Computed values

amorphous SiOCN with 11% H (modelled as Si40O40N18C10H14), reaction Si-N + HCl → Si-Cl + H-N of one molecule with one Si-N bond, at one 1.81 Å bond picked as typical, with the attacked Si bonded to 2 O and 2 N, and the leaving N to 3 Si at angles of 106° and 127° to the bond, at the transition state / r²SCAN+rVV10 (remark: the glass is a bond-switching model) / Si–N distance (attacked atom to leaving atom): 2.15 Å / Si–Cl distance (attacked atom to the molecule's Cl): 2.52 Å / r(Cl_mol···H_transferred): 1.81 Å / interatomic distance between the departing N and the migrating H: 1.07 Å
hydrogenated amorphous silicon carbonitride (SiCN:H) with 39% H (modelled as Si36N22C28H54), reaction Si-N + HCl → Si-Cl + H-N of one molecule with one Si-N bond, at one 1.79 Å bond picked for a low product and as typical, with the attacked Si bonded to 4 N, and the leaving N to 3 Si at angles of 112° and 127° to the bond, in the product / r²SCAN+rVV10 (remark: the glass is a bond-switching model) / Si–N distance (attacked atom to leaving atom): 3.32 Å / Si–Cl distance (attacked atom to the molecule's Cl): 2.10 Å / r(Cl_mol···H_transferred): 4.36 Å / interatomic distance between the departing N and the migrating H: 1.01 Å
hydrogenated amorphous silicon nitride (SiN:H) with 20% H (modelled as Si44N62H26), reaction Si-N + H2 → Si-H + H-N of one molecule with one Si-N bond, at one 1.75 Å bond picked for a low transition state, with the attacked Si bonded to 4 N, and the leaving N to 3 Si at angles of 116° and 133° to the bond, with the molecule beside it, before it reacts / r²SCAN+rVV10 (remark: the glass is a bond-switching model) / Si–N distance (attacked atom to leaving atom): 1.75 Å / r(Si_attacked–H_mol) for the molecule's attacking atom: 3.08 Å / H(attacking)–H(transferred) distance: 0.75 Å / interatomic distance between the departing N and the migrating H: 3.04 Å
amorphous SiBCN with 8% H (modelled as Si28B24N54C8H10), reaction Si-N + H2 → Si-H + H-N of one molecule with one Si-N bond, at one 1.9 Å bond picked for a low product, with the attacked Si bonded to 3 N and 1 C, and the leaving N to 1 B and 2 Si at angles of 103° and 154° to the bond, in the product / r²SCAN+rVV10 (remark: the glass is a bond-switching model; other bonds change too) / Si–N distance (attacked atom to leaving atom): 3.23 Å / r(Si_attacked–H_mol) for the molecule's attacking atom: 1.46 Å / H(attacking)–H(transferred) distance: 2.24 Å / interatomic distance between the departing N and the migrating H: 1.02 Å
a-Hf2Si2O5N2, reaction Si-N + NH3 → Si-NH2 + H-N of one molecule with one Si-N bond, at one 1.78 Å bond picked for a low transition state and for a low product, with the attacked Si bonded to 3 O and 1 N, and the leaving N to 3 Si at angles of 116° and 120° to the bond, at the transition state / r²SCAN+rVV10 (remark: a learned potential made the glass) / Si–N distance (attacked atom to leaving atom): 2.53 Å / Si–N distance (attacked atom to the molecule's N): 1.81 Å / r(N_mol···H_transferred): 1.03 Å / interatomic distance between the departing N and the migrating H: 2.28 Å
silicon-rich hydrogenated amorphous silicon nitride (SiN:H) with 13% H (modelled as Si52N56H16), reaction Si-N + HF → Si-F + H-N of one molecule with one Si-N bond, at one 1.75 Å bond picked for a low transition state, with the attacked Si bonded to 3 N and 1 Si, and the leaving N to 3 Si at angles of 113° and 116° to the bond, with the molecule beside it, before it reacts / r²SCAN+rVV10 (remark: the glass is a bond-switching model) / Si–N distance (attacked atom to leaving atom): 1.75 Å / Si–F distance (attacked atom to the molecule's F): 3.18 Å / r(F_mol···H_transferred): 0.99 Å / interatomic distance between the departing N and the migrating H: 3.66 Å